At the r2SCAN+D3(BJ) level, an ultrathin sheet of Sn2S3Se (C2/m, #12) (1 layer) shows an E_vac − E_CBM of 5.20 eV.
According to GGA-PBEsol, the (100) surface of RaAgPoF (P4/nmm, #129) (7.0 Å film) has an E_vac − E_CBM of 2.54 eV.
At the HSE06 level, the (010) surface of MgPb4S4Se (C2/m) (8.2 Å film) shows an E_vac − E_CBM of 2.97 eV.
At the GGA-PBEsol level, an ultrathin sheet of Pd2GeO6 shows an E_vac − E_CBM of 6.22 eV.
At the PBEsol+U level, the (001) surface of SrV2O6 (C2/c) (5.6 Å film) shows an E_vac − E_CBM of 4.87 eV.
At the r²SCAN level, the (100) surface of NaCaClBr2 (Cmcm, #63) (8.2 Å film) shows an E_vac − E_CBM of 2.23 eV.
According to r²SCAN, the (10-10) surface of NaTl2CrCl6 (P-3m1, #164) (17.9 Å film) has an E_vac − E_CBM of 4.11 eV.
According to HSE06, the (010) surface of CdHg4S2Se3 (Imm2, #44) (8.5 Å film) has an E_vac − E_CBM of 4.54 eV.